Formula; Symmetry; Functional; Average volume per atom [Å3/atom]
Sc4Cu2AsPSe4; C222; PET-OMAD-S (machine-learned potential); 24.4